Calculated properties

| compound | space group | system | functional | surface energy [J/m2] |
|---|---|---|---|---|
| Ta-Nb-Mo compound TaNb5Mo6 | Immm | (001) surface, 6.8-Å-thick slab | r²SCAN | 2.84 |